Task: estimate the r²SCAN result for TlTaO3 [Fd-3m].
Answer: crystallographic density Dx 9.50 g/cm3, decomposition energy ΔEd (compound minus competing phases) -56 meV/atom and cohesion energy 6.19 eV/atom

Task: estimate the r²SCAN+rVV10 result for FrRbI₂ [R3̄m].
Answer: crystallographic density Dx 4.33 g/cm3 and decomposition energy ΔEd (compound minus competing phases) 32 meV/atom

Task: estimate the r²SCAN+rVV10 result for NaBe₂AlTe₄ [Pc].
Answer: crystallographic density Dx 4.37 g/cm3, decomposition energy ΔEd (compound minus competing phases) 88 meV/atom and cohesion energy 3.38 eV/atom

Task: estimate the r²SCAN result for NaCaScO₃ [C2/m].
Answer: crystallographic density Dx 3.51 g/cm3 and cohesion energy 5.75 eV/atom

Task: estimate the r²SCAN result for Na3VOS3 [Cmc21].
Answer: crystallographic density Dx 2.29 g/cm3, decomposition energy ΔEd (compound minus competing phases) -26 meV/atom and cohesion energy 4.02 eV/atom

Task: estimate the r²SCAN+rVV10 result for KMo3Se3 [P63/m].
Answer: crystallographic density Dx 5.92 g/cm3, decomposition energy ΔEd (compound minus competing phases) -114 meV/atom and cohesion energy 4.69 eV/atom

Task: estimate the r²SCAN+rVV10 result for BaZnAl [Pmma].
Answer: crystallographic density Dx 4.89 g/cm3, cohesion energy 2.79 eV/atom and DOS(EF) 0.472 per eV per atom

Task: estimate the r²SCAN+U result for La2NiVO6 [P-1].
Answer: crystallographic density Dx 6.74 g/cm3 and decomposition energy ΔEd (compound minus competing phases) 4 meV/atom

Q: What does r²SCAN give for RhPd₂Be₂ [I4/mmm]?
A: The crystallographic density Dx is 9.50 g/cm3, the decomposition energy ΔEd (compound minus competing phases) is 13 meV/atom, the cohesion energy is 4.78 eV/atom and the DOS(EF) is 0.50 per eV per atom.

Q: What does r²SCAN+U give for NaBeFeO₃ [Cc]?
A: The crystallographic density Dx is 3.52 g/cm3 and the decomposition energy ΔEd (compound minus competing phases) is 61 meV/atom.

Q: What does r²SCAN give for ScGa₂ [Cmmm]?
A: The crystallographic density Dx is 5.78 g/cm3, the decomposition energy ΔEd (compound minus competing phases) is 50 meV/atom, the cohesion energy is 3.81 eV/atom and the DOS(EF) is 0.39 per eV per atom.

Task: estimate the r²SCAN+U result for K₃U₄O₁₂ [P4mm].
Answer: crystallographic density Dx 6.71 g/cm3 and decomposition energy ΔEd (compound minus competing phases) 30 meV/atom